r2SCAN meta-GGA run on L12 AlFe3, (110) face, terminated by 2 Fe over FeAl and, on the other side, terminated by FeAl over 2 Fe finished: mean surface energy = 2.47 J/m², mean tensile surface stress averaged over directions = 1.4 N/m
r2SCAN+rVV10 run on chalcopyrite-ordered GaSb0.5As0.5, (101) face, terminated by Sb over Ga and, on the other side, terminated by Ga over As finished: mean surface energy = 1.07 J/m², mean tensile surface stress averaged over directions = 1.4 N/m
r2SCAN meta-GGA run on rhombohedral ZrHfCN (R3m, rhombohedral), (10-11) face, terminated by N over Hf and, on the other side, terminated by Zr over C finished: mean surface energy = 2.82 J/m², mean tensile surface stress averaged over directions = -0.3 N/m
r2SCAN meta-GGA run on hexagonal Ga3PtSr2 (P-6m2, hexagonal), (10-10) face, terminated by Ga (out of PtGa) over a half-occupied layer of Ga and 2 Sr and, on the other side, terminated by a half-occupied layer of Ga over Pt (out of PtGa) and 2 Sr finished: mean surface energy = 0.99 J/m², mean tensile surface stress averaged over directions = 0.7 N/m